Computed values

According to r2SCAN+rVV10, the reaction Hf-O + HBr → Hf-Br + H-O of one molecule with one Hf-O bond in amorphous HfO2 (at one 2.08 Å bond picked for a low product, with the attacked Hf bonded to 6 O, and the leaving O to 3 Hf at angles of 111° and 139° to the bond, in the product) (remark: a learned potential made the glass; other bonds change too; the molecule falls apart with no barrier) has a distance from the attacked Hf to the leaving O of 3.53 Å, a distance from the attacked Hf to the molecule's Br of 2.79 Å, a distance from the molecule's Br to the transferred H of 3.35 Å and a distance from the leaving O to the transferred H of 0.98 Å. At the r2SCAN+rVV10 level, the reaction Hf-O + NH3 → Hf-NH2 + H-O of one molecule with one Hf-O bond in amorphous HfSiO4 (at one 2.11 Å bond picked as typical, with the attacked Hf bonded to 6 O, and the leaving O to 1 Si and 2 Hf at angles of 92° and 135° to the bond, in the product) (remark: a learned potential made the glass; other bonds change too; the attacked bond doesn't fully break) shows a distance from the attacked Hf to the leaving O of 2.38 Å, a distance from the attacked Hf to the molecule's N of 2.22 Å, a distance from the molecule's N to the transferred H of 2.12 Å and a distance from the leaving O to the transferred H of 0.97 Å.